Computed values

| formula | case | method | remark | NQCC C_Q for ¹⁷O [MHz] |
|---|---|---|---|---|
| low-density amorphous InGaZnO4 (4.75 g/cm³) | O atom (bonded to 4 In; 3.87 Å from the defect) at interstitial H (charge +1; as a hydroxyl; nearest metals In at 2.6 Å, In at 2.6 Å, In at 3.0 Å, Ga at 3.0 Å and Zn at 3.3 Å) | HSE06 on r²SCAN geometries | such values missed their lab check; a learned potential made the glass | 2.45 |